Computed values

Within PBEsol ΔSCF on r2SCAN+rVV10 geometries, a C atom (in C3H6O; bonded to 3 H and C; 0.3 Å above the adsorbate-free surface's top heavy atom) of reacted acetone (inserted into a surface Si-O bond) on dried non-crystalline SiO2 with strained, surface-exposed Si and free OH at an areal density of 1.4 nm⁻² (adsorption density 0.69 nm⁻²) (remark: not checked against measurements; one small patch, and a learned potential made the glass; the surface is metastable, as it has a lower form; other products may be lower) is found to have a core-level C 1s binding-energy shift (relative to C bonded to 3 H and C in gaseous acetone) of -0.99 eV.
Within r2SCAN ΔSCF on r2SCAN+rVV10 geometries, a C atom (bonded to 3 H and O; one of 4 alike) of intact adsorbed Hf(OMe)4 on OH-terminated amorphous Al2O3 (7.2 OH nm⁻²) (adsorption density 0.90 nm⁻²) (remark: not checked against measurements; one small patch, and a learned potential made the glass; the surface is metastable, as it has a lower form; partly dissociated, with a bond stretched by over 18%; a bond of the surface opens) is found to have a C 1s ΔBE vs. C bonded to 3 H and O in Hf(OMe)4 gas of -0.63 eV, an initial-state part of the C 1s shift (relative to C bonded to 3 H and O in gaseous Hf(OMe)4) of 0.20 eV and a final-state (screening) part of the C 1s shift (relative to C bonded to 3 H and O in gaseous Hf(OMe)4) of -0.83 eV.
A C atom (bonded to 2 H and 2 C; level with the adsorbate-free surface's top heavy atom) of intact adsorbed BuSH on OH-terminated amorphous HfO2 (6.7 OH nm⁻²) (adsorption density 0.84 nm⁻²) was studied in r2SCAN ΔSCF on r2SCAN+rVV10 geometries (remark: not checked against measurements; one small patch, and a learned potential made the glass), where its core-level C 1s binding-energy shift (relative to C bonded to 2 H and 2 C in gaseous BuSH, 1.52 and 1.53 Å from its heavy neighbours) equals -1.33 eV, its initial-state part of the C 1s shift (relative to C bonded to 2 H and 2 C in gaseous BuSH, 1.52 and 1.53 Å from its heavy neighbours) equals -0.23 eV and its final-state (screening) part of the C 1s shift (relative to C bonded to 2 H and 2 C in gaseous BuSH, 1.52 and 1.53 Å from its heavy neighbours) equals -1.10 eV.
A C atom (in C2H5; bonded to 3 H and C) of reacted GaEt3 (split into C4H10Ga (on Si) and C2H5 (on Si)) on bare Si(100) p(2×2) surface with tilted dimers (adsorption density 0.85 nm⁻²) was studied in HSE06 ΔSCF on r2SCAN+rVV10 geometries (remark: not checked against measurements; other products may be lower), where its C 1s core-level shift with respect to C bound to 3 H and one C in gas-phase triethylgallium equals -0.55 eV.
Within r2SCAN ΔSCF on r2SCAN+rVV10 geometries, a C atom (bonded to H, O and 2 C) of intact adsorbed iPrOH on Mo(110), with half a layer of O in threefold hollows (2×1) (coverage 0.89 per nm²) (remark: not checked against measurements) is found to have a core-level C 1s binding-energy shift (relative to C bonded to H, O and 2 C in gaseous iPrOH, after adding the adsorbate-free surface's work function) of -0.31 eV, an initial-state part of the C 1s shift (relative to C bonded to H, O and 2 C in gaseous iPrOH, after adding the adsorbate-free surface's work function) of 1.87 eV and a final-state (screening) part of the C 1s shift (relative to C bonded to H, O and 2 C in gaseous iPrOH, after adding the adsorbate-free surface's work function) of -2.18 eV.
Within PBEsol ΔSCF on r2SCAN+rVV10 geometries, a C atom (bonded to 2 H and 2 C; one of 2 alike) of intact adsorbed trimethyl(pyrrolidino)silane on Ru(0001), with a quarter layer of O in hcp hollows (2×2) (coverage 0.99 per nm²) (remark: not checked against measurements) is found to have a core-level C 1s binding-energy shift (relative to C bonded to 2 H and 2 C in gaseous SiMe3(NC4H8), after adding the adsorbate-free surface's work function) of -0.57 eV.